Computed values

When the etch step (*Si)Si(OH)3 + H2O(g) → *SiH + Si(OH)4(g) (H2O breaking the last Si-Si back bond; once the site has reacted with 2 H2O) on H-terminated Si0.5Ge0.5(100)-(2×1) with one H per dimer atom (Si site with initial bond lengths Si–O 1.63, 1.64, 1.64 Å and Si–Si 2.35 Å, 2.35 Å bond cleaved, 1.22 nm² cell) is calculated with r²SCAN+rVV10 (remark: may include the relief of strain in an etched pit; one random arrangement of the alloy), the product Si-H bond length (new bond) is 1.48 angstrom.